formula; method; hole mass (in the ab plane) [m_e]; hole mass (along c) [m_e]
PbFCl-type NdSF; DFT (r2SCAN); 0.46; 5.7